Simulation summary

rhombohedral CaMgS₂ [#166] by r²SCAN+rVV10 -> calculated density 2.66 g/cm3, formation energy ΔE_cp relative to the most competing phases 27 meV atom⁻¹, cohesive energy of the solid 4.61 eV per atom
beta-As2Te3 [R-3m] by r²SCAN+rVV10 -> calculated density 6.24 g/cm3, formation energy ΔE_cp relative to the most competing phases 17 meV atom⁻¹, cohesive energy of the solid 2.72 eV per atom; vs lab value: As2Te3 (C2/m): cohesive energy = 2.64 eV per atom (heats of formation); As2Te3 (monoclinic, C2/m): density = 6 g/cm³ (single crystal, 293 K)
Ti3CoB2 [Pmm2] by DFT (r2SCAN) -> calculated density 5.37 g/cm3, formation energy ΔE_cp relative to the most competing phases 44 meV atom⁻¹, cohesive energy of the solid 5.88 eV per atom, N(E_F) 0.49 per eV per atom
yavapaiite-type BaMo(PO₄)₂ by DFT (r2SCAN) -> calculated density 4.12 g/cm3, formation energy ΔE_cp relative to the most competing phases -15 meV atom⁻¹, cohesive energy of the solid 5.69 eV per atom